Simulation summary

La5Ge3 in P6_3/mcm, hexagonal by B3LYP → La spin moment 0.00 μB
HoPO4 in I4_1/amd, tetragonal by r2SCAN → cell parameter a 6.862 angstrom, unit-cell edge length c 5.993 angstrom; vs expt.: a = 6.891, c = 6.031 Å (zircon)
sursassite Mn2Al3Si3O11(OH)3 by vdW-DF3-opt2 → isotropic modulus of rigidity 78.3 GPa, effective isotropic Young modulus Y 198 GPa, isotropic Poisson's ratio 0.264, C11 223 GPa, C12 90.9 GPa, C13 84.6 GPa
SrMgF4 in P21 by r2SCAN+rVV10 → formation energy -4.06 eV atom⁻¹